DFT results

formula	symmetry	case	functional	remark	work function φ [eV]
(110) Hf$_{2}$AgCu surface	P4mm, no. 99	11.7 Å film	PBEsol	-	4.31
(110) Ba$_{5}$Ga surface	P4/mmm, no. 123	11.7 Å film	PBEsol	-	2.43
MnPt2Cu6	C2/m	(001) surface, 11.1 Å film	r2SCAN+rVV10	not the ground state	4.94
Au3Cu2	Immm	(001) surface, 15.0 Å film	r2SCAN	-	5.00
(11-20) SrMgCu$_{2}$Ga$_{2}$ surface	P-3m1, no. 164	8.5 Å film	optB88-vdW	-	3.88
(10-10) MgZn2-type KAg$_{2}$ surface	-	14.9 Å film	LDA	-	1.95
(10-10) KBiTe$_{2}$ surface	R-3m, no. 166	5.2 Å film	r2SCAN	-	4.81
(100) V$_{5}$Ga$_{3}$ surface	I-4m2, no. 119	5.5 Å film	r2SCAN+SOC	-	4.54
(100) CoZnSn surface	Ama2, no. 40	10.3 Å film	r2SCAN	-	4.55
Hf3TiAs4	P3m1	(11-20) surface, 9.3 Å film	PBEsol	-	4.08
Mo$_{2}$CoB$_{2}$	-	(100) film, about 11 Å thick	mBEEF	-	4.45
(110) La$_{5}$Se$_{4}$S surface	I4/mmm, no. 139	9.0 Å film	PBEsol	-	2.38
MoVS$_{4}$	Cm, no. 8	sheet, 2 layers	HSE06+D3(BJ)	-	6.19
(001) Mn$_{5}$Ga$_{6}$ surface	Immm, no. 71	11.8 Å film	r2SCAN+rVV10	-	4.44
(11-20) FeCo$_{7}$ surface	P-6m2, no. 187	4.9 Å film	HISS	-	4.26
SrRhZnIn	R3m	(11-20) surface, 4.4 Å film	HSEsol	-	3.14